DFT results

formula & symmetry & functional & remark & bulk over shear modulus & longitudinal sound speed [km/s] & transverse sound speed [km/s] & mean sound speed [km/s] & Debye temperature [K] & minimum lattice thermal conductivity [W/(m K)] \\
\hline
ZrVGe & P4/nmm & DFT (r2SCAN) & metallic, and in good metals electrons carry most of the heat & 1.68 & 5.94 & 3.43 & 3.80 & 440 & 1.1 \\
La3Pt4Zn4 & Immm & DFT (r2SCAN) & metallic, and in good metals electrons carry most of the heat & 4.08 & 3.54 & 1.52 & 1.72 & 187 & 0.49 \\
La4SiAsSe2 & P2/m & r2SCAN+rVV10 & metallic, and in good metals electrons carry most of the heat & 1.70 & 4.60 & 2.64 & 2.93 & 283 & 0.58 \\
ZrTiPd2Sn2 & Pm & DFT (r2SCAN) & - & 2.29 & 5.08 & 2.67 & 2.98 & 324 & 0.77 \\